Computed values

MgHg2Cd2Se5 in No. 119 by r²SCAN+rVV10 -> formation energy per atom -0.67 eV atom⁻¹
chalcopyrite copper gallium telluride by r2SCAN meta-GGA -> formation energy per atom -0.35 eV atom⁻¹ [lab value: formation enthalpy = -168.2 kJ/mol]
Sc3CuAl3Ge2 in No. 189 by r2SCAN meta-GGA -> formation energy per atom -0.68 eV atom⁻¹
CsKPb2Cl6 in No. 38 by r²SCAN+rVV10 -> formation energy per atom -1.78 eV atom⁻¹
LuAM (LuAM) by PBE0 -> formation energy per atom -3.51 eV atom⁻¹
AlSe (aluminum monoselenide) in No. 166 by rev-vdW-DF2 -> formation energy per atom -0.73 eV atom⁻¹
D022-Mn3Ge in I4/mmm by r2SCAN meta-GGA -> formation energy per atom -0.15 eV atom⁻¹
CdP2 (cadmium diphosphide) in No. 33 by HSE06 hybrid DFT -> formation energy per atom -0.20 eV atom⁻¹
Zn2SiS4 in No. 121 by r²SCAN+rVV10 -> formation energy per atom -0.88 eV atom⁻¹
Ca4ZrN4 in No. 2 by r2SCAN meta-GGA -> formation energy per atom -1.32 eV atom⁻¹
raspite (PbWO4) in P21/c by r²SCAN+rVV10 -> formation energy per atom -2.11 eV atom⁻¹ [lab value: PbWO4 (I41/a): formation enthalpy = -1122 kJ/mol, or -1.938 eV/atom (298 K)]
Ti4N in No. 65 by r²SCAN+rVV10 -> formation energy per atom -0.87 eV atom⁻¹
TaMoB2 in No. 38 by r2SCAN meta-GGA -> formation energy per atom -0.71 eV atom⁻¹
PdCu24Al7 in Imm2 by r2SCAN meta-GGA -> formation energy per atom -0.19 eV atom⁻¹
Hf2AlN MAX phase by HSE06 hybrid DFT -> formation energy per atom -1.13 eV atom⁻¹
Th2AlC2 in No. 139 by r²SCAN+rVV10 -> formation energy per atom -0.48 eV atom⁻¹
SrBi4O8 in No. 2 by r2SCAN meta-GGA -> formation energy per atom -1.38 eV atom⁻¹
ScHf4N5 in Immm by r2SCAN meta-GGA -> formation energy per atom -1.98 eV atom⁻¹
Mo2O3 (molybdenum sesquioxide) in No. 167 by r²SCAN+U -> formation energy per atom -1.93 eV atom⁻¹
La2NiO4 in P42/ncm by r²SCAN+U -> formation energy per atom -3.04 eV atom⁻¹
Mg3ZnSe4 in No. 215 by r2SCAN meta-GGA -> formation energy per atom -1.30 eV atom⁻¹
Er2C2Te in No. 15 by r²SCAN+rVV10 -> formation energy per atom -0.93 eV atom⁻¹
V3N2 in No. 167 by r²SCAN+rVV10 -> formation energy per atom -1.21 eV atom⁻¹
β-cadmium uranate by r2SCAN meta-GGA -> formation energy per atom -2.66 eV atom⁻¹
Zr8Mo4SbO20(PO4)7 in No. 1 by HSE06 hybrid DFT -> formation energy per atom -2.69 eV atom⁻¹
eitelite Na2Mg(CO3)2 by r2SCAN meta-GGA -> formation energy per atom -2.04 eV atom⁻¹
Ti8O13 in R-3 by r²SCANh -> formation energy per atom -3.21 eV atom⁻¹
CuAs2 in No. 15 by r2SCAN meta-GGA -> formation energy per atom 0.01 eV atom⁻¹
YSc2Mg2 in No. 63 by DFT (PBEsol) -> formation energy per atom -0.03 eV atom⁻¹
CaMg28Cd2ZnO32 in I4/mmm by r²SCANh -> formation energy per atom -2.80 eV atom⁻¹
YTa3N6 in P21/m by DFT (PBEsol) -> formation energy per atom -1.29 eV atom⁻¹
Mn2Ni5Ge in No. 123 by r2SCAN meta-GGA -> formation energy per atom -0.23 eV atom⁻¹